Simulation summary

| compound | system | method | length of the first reactant's cobalt–nitrogen bond undergoing reaction [Å] | Mayer bond order in reactant 1 of the Co–N bond involved in the reaction | atomic charge of Co in the first reactant from Hirshfeld population analysis [e] | H–Si interatomic distance for the bond undergoing reaction in the second reactant [Å] | Mayer bond index for the H-Si bond that reacts in the second reactant |
|---|---|---|---|---|---|---|---|
| gas-phase silylation Co(Me-amd)2 + SiH4 → Co(Me-amd)(SiH3) + HMe-amd | HMe-amd: N,N'-dimethylacetamidine, Me-amd: N,N'-dimethylacetamidinate | ωB97X-D3(BJ) | 2.03 | 1.08 | 0.37 | 1.48 | 0.96 |